DFT results

hexagonal MoNbTe₄ (P6̄m2, no. 187), neutral v_{Nb}, 24-atom cell, from the pure elements by DFT-LDA (remark: doubtful: it includes the strain energy of another functional's geometry) => ΔEf 2.63 eV
rhombohedral GaAlO₃ (R3̄, no. 148), (112̄0) facet, 9.9 Å film by PBE+D3(BJ) (remark: doubtful: it includes the strain energy of another functional's geometry) => surface energy 1.99 J/m²
rhombohedral GeGa₂Te₄ (R3m, no. 160) by rev-vdW-DF2 => a 4.074 Å, cell length c 39.59 Å, ρ_calc 6.324 g/cm³, average nearest-neighbor distance 2.801 Å, mean layer spacing 13.20 Å
OsCoSb4 (P2/m), (110) surface, 5.6 Å film by GGA-PBEsol => density of electronic states g(E) within roughly 0.2 eV on either side of the Fermi level 0.369 states/eV per atom